Calculated properties

An O atom (bonded to 2 In and 2 Zn; 3.93 Å from the defect) at interstitial H (charge +1; as a hydroxyl; nearest metals Zn at 2.4 Å, In at 2.5 Å, Zn at 2.8 Å, Zn at 2.9 Å and Ga at 3.2 Å) in low-density non-crystalline InGaZnO$_{4}$ (mass density 4.75 g/cm³) was studied in r2SCAN (remark: such values missed their lab check; a learned potential made the glass; includes a lasting rearrangement of the glass), where its ¹⁷O quadrupole coupling constant (C_Q) equals -2.37 MHz and its quadrupolar asymmetry parameter η$_{Q}$ equals 0.37.